Computed values

Calculations on a free-standing 0.65 nm diameter [0001] nanowire of Re (P63/mmc) (10 atoms per repeat) with r2SCAN yield an average change in bond distances from the unrelaxed bulk cut to the optimized geometry of -3.9 % and a max. NW cross-sectional width (nucleus to nucleus) of 5.3 Å.
Calculations on a free-standing 0.82 nm diameter [100] nanowire of HfSi2 (Cmcm) (12 atoms per repeat, as Hf4Si8) with r2SCAN (remark: partly reconstructed from the ideal cut) yield an average change in bond distances from the unrelaxed bulk cut to the optimized geometry of 1.0 % and a max. NW cross-sectional width (nucleus to nucleus) of 7.8 Å.
Calculations on a freestanding nanowire (growth direction [100], diameter 0.83 nm) of Al₂Au (#225) (modeled as a periodic Al₁₂Au₆ cell of 18 atoms) with r2SCAN yield an average change in bond distances from the unrelaxed bulk cut to the optimized geometry of -0.9 % and a max. NW cross-sectional width (nucleus to nucleus) of 7.1 Å.
Calculations on a freestanding nanowire (growth direction [0001], diameter 0.84 nm) of Al₃Ni₂ (#164) (modeled as a periodic Al₁₂Ni₈ cell of 20 atoms) with r2SCAN yield an average change in bond distances from the unrelaxed bulk cut to the optimized geometry of -1.2 % and a max. NW cross-sectional width (nucleus to nucleus) of 6.8 Å.